Computed values

| Compound | Symmetry | System | Theory | Remark | Result |
|---|---|---|---|---|---|
| H-terminated Si(110) (one H per surface Si atom) | - | etch step (*Si)(*SiH)2SiF + HF(g) → (*Si)(*SiH)SiF2 + *SiH2 (HF breaking the Si-Si chain bond), 1.25 nm² cell | HSE06-D3(BJ)//r2SCAN+rVV10 with a ωB97M-V cluster correction | not checked against measurements | reactant adsorption energy (negative if bound) -0.27 eV; energy of reaction (infinitely separated reactants to product) -0.43 eV |
| amorphous SiO₂ with 4.1 OH/nm² | - | full inhibitor layer of butylphosphonic acid (bound by BuPO3H2 + OH* → PC4H10O3* + H2O), 1.45 nm² cell, 3.4 molecules per nm² | HSE06-D3(BJ)//r2SCAN+rVV10 | r2SCAN+rVV10 missed its lab check on layers' densities and losses; one patch of a glass that a learned potential made; the reference surface relaxed to a lower form; the slab has a lower form | mean reaction energy per molecule -0.82 eV; reaction energy for reinstating the most weakly bound molecule in the layer -0.77 eV |
| C(CH₂)CHCHCHCH ring adsorbed on Rh(111) | - | - | optB88-vdW//rev-vdW-DF2 | the same calculation in rev-vdW-DF2 missed its lab check on binding energies | Gibbs adsorption energy within the harmonic approximation at 200 °C and 10 Pa -2.12 eV; Gibbs adsorption energy within the harmonic approximation at 300 °C and 10 Pa -1.82 eV; Gibbs adsorption energy within the harmonic approximation at 400 °C and 10 Pa -1.53 eV |
| amorphous InGaZnO4 of low density (5.24 g/cm³) | - | O atom (bonded to 2 In and 2 Zn at 1.98 to 2.19 Å), defect-free, quenched sample 5 | LAK on r2SCAN geometries | such values missed their lab check; a learned potential made the glass | ¹⁷O quadrupolar coupling constant C_Q 2.34 MHz |
| HfZrO4 | Pc | Ga on Hf's site, polar orthorhombic phase, Hf and Zr in alternate (001) planes, charge 0, spin 1/2, about C1 symmetry, nucleus: O with 1 Ga at 2.03 Å, 1 Hf at 2.36 Å and 1 Zr at 2.36 Å, with the most spin | r2SCAN on HSE06 geometries | a lower, rearranged state exists; in a test radical the isotropic part was over 25% off the all-electron value | ¹⁷O isotropic hyperfine coupling constant -92.4 MHz; electron–nuclear dipolar coupling constant T for ¹⁷O (A∥ = A_iso + 2T) -112 MHz |
| AlHF adsorbate on Mo(110) | - | - | RPBE//rev-vdW-DF2 | the same calculation in rev-vdW-DF2 missed its lab check; some starts fell apart, so it may be short-lived | formation energy using bulk aluminum and the gas-phase HF molecule as references -2.50 eV |
| gas-phase dissociation SiH3CH2SiH2Me → SiH3CH2SiH2 + CH3 | - | parent molecule: 1,3-disilabutane | r2SCAN-D4//ωB97X-D3(BJ) | not checked against measurements | bond dissociation energy (BDE) at 0 K 3.47 eV |
| bare m-HfO₂(001) + 8.5 HCl(ads)/nm² in a rearranged geometry | - | reaction HCl(g) → HCl(surface, split or whole), 1.05 nm² cell | HSE06//r2SCAN+rVV10 | not checked against measurements; a rebuilt layer, which a real surface needn't reach | coverage-averaged reaction energy, 0 → this coverage -1.14 eV; mean reaction energy between 5.7 nm⁻² and this coverage -0.61 eV |